Calculated properties

Compound  System  Method  Remark  Result
rhombohedral perovskite AlLaO3  substitutional gallium on the lanthanum site  hybrid DFT (HSE06)  r2SCAN misplaces the host's 4f levels; the carriers may be the host's own; a charge may not be stable; the host's gap may be too narrow  (2+/0) thermodynamic transition level above the valence band edge 0.49 eV; (2+/0) thermodynamic transition level below the conduction band edge 4.98 eV
β-Ga2O3  nitrogen–zirconium defect pair (N_{O}–Zr_{Ga}), in its lowest form at each charge  hybrid DFT (HSE06)  the pair may not be bound; not checked against measurements  (2+/+) thermodynamic transition level above the valence band edge 1.40 eV; pressure derivative of the (+2/+1) level position above the valence-band maximum -3 meV/GPa; d[E_C − ε(+2/+1)]/dP 50 meV/GPa